Calculated properties

amorphous SiO2 with 4.1 OH per nm², reaction Ru(tmm)(CO)3 → Ru(tmm)(CO)2* + CO (Ru(tmm)(CO)3 = tricarbonyl(trimethylenemethane)ruthenium) at a full inhibitor layer of phenylphosphonic acid (bound by PhPO3H2 + OH* → PC6H6O3* + H2O; 3.4 per nm²), less one molecule per cell,, 1.45 nm² cell by r2SCAN+rVV10 (remark: not checked against measurements; a higher saddle may lie on the way; from a constrained structure, not a true saddle; one patch of a glass that a learned potential made; the constraint may raise the top; the slab has a lower form) => apparent barrier (transition state vs. separated reactants) 2.43 eV, activation energy from the adsorbed state 3.24 eV, shift of the transition-state energy by the inhibitor, inhibited less uninhibited surface, each at its best site 1.40 eV
bare W(110), reaction HfCpCl3 → Hf(C5H5)Cl2* + Cl* (HfCpCl3 = trichloro(cyclopentadienyl)hafnium) at a full inhibitor layer of butanethiol (bound by BuSH → C4H9S* + ½ H2; 6.1 per nm²), 1.48 nm² cell, gas at 10 Pa by transition-state theory on optB88-vdW//r2SCAN+rVV10 (remark: not checked against measurements; from a constrained structure, not a true saddle; its electronic state is in doubt; with estimated vibrations) => log10 of the rate constant from the adsorbed state in s⁻¹ at 250 °C -40.0
bare TiN(100), WOCl4 adsorbed on a full inhibitor layer of aniline (bound by aniline → C6H6N* + ½ H2; 4.5 per nm²), less one molecule per cell,, 1.78 nm² cell, gas at 10 Pa by transition-state theory on optB88-vdW//r2SCAN+rVV10 (remark: not checked against measurements; with estimated vibrations) => log10 of the equilibrium fractional coverage by the intact molecule at 400 °C, ignoring reactions 0.0
aminated m-HfO2(001) (3.8 μ-NH2 and 3.8 μ-OH per nm²), reaction [C6H6N]* + HfCl4 → Cl* + [C6H6N]HfCl3 at a full inhibitor layer of aniline (bound by aniline + NH2* → C6H6N* + NH3; 3.8 per nm²), 1.06 nm² cell, gas at 10 Pa by transition-state theory on r2SCAN+rVV10 (remark: not checked against measurements; no saddle was found; the products lie above the transition state; the slab has a lower form; with estimated vibrations) => log10 of the reactive sticking probability at 250 °C -9.3
clean (111) surface of copper, dicarbonyl(cyclopentadienyl)cobalt adsorbed on a full inhibitor layer of butanethiol (bound by BuSH → C4H9S* + ½ H2; 6.1 per nm²), 1.48 nm² cell, gas at 10 Pa by transition-state theory on r2SCAN+rVV10 (remark: not checked against measurements; with estimated vibrations) => log10 of the equilibrium fractional coverage by the intact molecule at 250 °C, ignoring reactions -10.4
bare Ru(0001), reaction [C4H10O3Si]H* + HfCp(NMe2)3 → [C4H10O3Si]Hf(C5H5)(NMe2)2* + HNMe2 (HfCp(NMe2)3 = (cyclopentadienyl)tris(dimethylamido)hafnium) at a full inhibitor layer of butyltrihydroxysilane (bound by Si(nBu)(OH)3 → SiC4H11O3* + ½ H2; 5.1 per nm²), less one molecule per cell,, 1.57 nm² cell by r2SCAN+rVV10 (remark: an unconfirmed saddle; the reference layer relaxed to a lower form) => reacting H-N distance at the transition state 1.07 angstrom, reacting Hf-O distance at the transition state 3.09 angstrom, reacting O-H distance at the transition state 1.61 angstrom, reacting Hf-N distance at the transition state 2.25 angstrom
clean (110) surface of molybdenum, reaction MoO2Br2 → MoOBr2* + O* at a full inhibitor layer of butanethiol (bound by BuSH → C4H9S* + ½ H2; 5.9 per nm²), 1.54 nm² cell, gas at 10 Pa by transition-state theory on rev-vdW-DF2//r2SCAN+rVV10 (remark: not checked against measurements; from a constrained structure, not a true saddle; the adsorbed precursor is ionized, so this holds only at about one per cell; the inhibitors move aside, over an unknown barrier; the top may be a constrained point on the way into the layer; with estimated vibrations) => log10 of the site-normalised net rate (s⁻¹) at 250 °C, parallel reactions not considered -19.3, log10 of the site-normalised net rate (s⁻¹) at 400 °C, parallel reactions not considered -15.2, log10 of the site-normalised net rate (s⁻¹) at 550 °C, parallel reactions not considered -12.5